Computed values

Within rMS-RPBEl, Pt2AlGe (Pmc21) is found to have a mean density of states in a window of roughly ±0.4 eV centred on EF of 0.246 states/eV per atom.
Within PBEsol, Ba4Ca4Ga3Sn (P1) is found to have a mean density of states in a window of roughly ±0.4 eV centred on EF of 0.741 states/eV per atom, a modulus of rigidity (Hill average) of 12.62 GPa, a Young's modulus (Voigt–Reuss–Hill average) of 31.68 GPa, an ω_max(Γ) of the simulation cell of 177.0 cm-1, a formation energy referenced to the C2/m phases of BaCaGa and BaCaSn of -2.685 meV atom⁻¹ and a Poisson's ratio νH in the Hill approximation of 0.255.
CaY2Pt3 (P4/mmm) was studied in revTPSS, where its mean density of states in a window of roughly ±0.4 eV centred on EF equals 0.468 states/eV per atom.
TaSn3S5Te3 (Pm) was studied in optB88-vdW, where its mean density of states in a window of roughly ±0.4 eV centred on EF equals 0.307 states/eV per atom.
Within r2SCAN, MnW3V8 (P-4m2) is found to have a mean density of states in a window of roughly ±0.4 eV centred on EF of 0.719 states/eV per atom, a spin polarization around the Fermi energy of 35.90 %, an ω_max(Γ) of the simulation cell of 440.7 cm-1, a max. atomic spin moment ms of 3.537 μB and a formation energy referenced to the Fd-3m phases of WV2 and MnV2 of 28.72 meV atom⁻¹.
Hf2Zr4TiVN4 (Imm2) was studied in optB88-vdW, where its mean density of states in a window of roughly ±0.4 eV centred on EF equals 0.549 states/eV per atom.
Within rVV10, TaCo5 (Cmmm) is found to have a mean density of states in a window of roughly ±0.4 eV centred on EF of 1.124 states/eV per atom, a spin polarization around the Fermi energy of -36.24 % and a max. atomic spin moment ms of 1.263 μB.
Within AM05, V2MnIr2Ru (I4mm) is found to have a mean density of states in a window of roughly ±0.4 eV centred on EF of 1.222 states/eV per atom, a spin polarization around the Fermi energy of -14.32 % and a max. atomic spin moment ms of 3.405 μB.
V3Mn6Zn2Cd (Cmmm) was studied in PBEsol (remark: doubtful), where its mean density of states in a window of roughly ±0.4 eV centred on EF equals 0.625 states/eV per atom, its spin polarization around the Fermi energy equals -39.53 %, its modulus of rigidity (Hill average) equals 83.28 GPa, its Young's modulus (Voigt–Reuss–Hill average) equals 212.2 GPa, its ω_max(Γ) of the simulation cell equals 300.3 cm-1 and its max. atomic spin moment ms equals 1.975 μB.
Within BLYP, Co3Si (Pm-3m) is found to have a mean density of states in a window of roughly ±0.4 eV centred on EF of 1.609 states/eV per atom, a spin polarization around the Fermi energy of -27.59 % and a max. atomic spin moment ms of 0.381 μB.
ordered Mg0.5Zn0.5Hf0.25Zr1.75 (I4mm) (uniaxial ε_[001] = +3%, ε⊥ = 0) was studied in r2SCAN, where its mean density of states in a window of roughly ±0.4 eV centred on EF equals 0.806 states/eV per atom, its ΔE vs. the undeformed cell equals 5.232 meV atom⁻¹ and its stress along the uniaxial loading direction (positive for tension) equals 2.369 GPa.
CoRhAs2 (Pmn21) was studied in r2SCAN, where its mean density of states in a window of roughly ±0.4 eV centred on EF equals 0.518 states/eV per atom, its ω_max(Γ) of the simulation cell equals 298.4 cm-1 and its formation energy referenced to the Pnma phases of RhAs and CoAs equals 42.17 meV atom⁻¹.